Simulation summary

- orthorhombic Ga₃P₂As (space group Imm2, #44), in the In₃P₂As lattice: DFT-PBE mean distance to the nearest neighbour 2.585 Å, mean distance from the Ga site to its 4 nearest neighbours 2.613 Å
- trigonal Nb₂W₂S₅Se₃ (space group P3m1, #156): GFN1-xTB (tight binding) calculated band gap 0.0 eV
- rhombohedral RuIr (space group R-3m, #166), in the RuNi lattice: DFT-PBEsol mean distance to the nearest neighbour 2.557 Å, mean distance from the Ir site to its 12 nearest neighbours 2.572 Å
- Li7Cr5O12 (space group C2/m): PBE+U largest spin moment on one atom 2.950 μB